Computed values

Crystal & Case & Method & Remark & Result \\
\hline
α-cristobalite SiO$_{2}$(101) slab terminated with NH$_{2}$ at 4.9 groups/nm² & aniline adsorbed, simulation cell cross-section 1.63 nm² & r2SCAN+rVV10 & the slab has a lower form; the surface is metastable, as it has a lower form & shortest H–O distance between the molecule and the surface (H in the molecule, O in the surface) 2.18 angstrom; shortest N–H distance between the molecule and the surface (N in the molecule, H in the surface) 2.35 angstrom; shortest H–N distance between the molecule and the surface (H in the molecule, N in the surface) 2.37 angstrom; Bader charge of the adsorbate 0.00 e \\
3R-molybdenum(IV) sulfide & W interstitial defect & DFT-HSE06 & a lower state may be missing; this method missed its lab check on levels & 0–0 transition energy for electron capture starting from charge state +2 0.73 eV; reorganisation energy λ for electron capture by a centre of charge +2 0.06 eV; photoluminescence peak energy for radiative recombination of a conduction-band electron with the defect in charge state +2 0.67 eV; emission bandwidth at 300 K for electron capture by a center of charge +2 0.13 eV \\
isolated Be⁰–Cd⁰ atom pair & projectile: Be, target: Cd at rest, energy: lab frame, scattering: classical, potential: repulsive part, state: lowest found & scalar-relativistic r2SCAN & not checked against measurements & elastic stopping cross section at 108 eV 35.1 eV Å²; elastic stopping cross section at 324 eV 58.0 eV Å²; elastic stopping cross section at 1080 eV 84.1 eV Å²; elastic stopping cross section at 3241 eV 106 eV Å² \\
aqueous-phase Ge–Ge cleavage reaction of Ge(GeH$_{3}$)(OH)$_{2}$-GeH$_{3}$ (a cluster model for Ge) with HF & with 3 extra explicit water molecules and 1 M etchant, via an associative route & ωB97M-V/SMD//B3LYP-D4 & this method missed its lab check; in ωB97M-V/SMD it lies below a neighboring minimum, so is no barrier from that side & Gibbs activation energy ΔG‡ of TS1 measured from the separate reactants (2 H transfers with formation of the Ge-F bond, 25 °C) 55.0 kJ/mol \\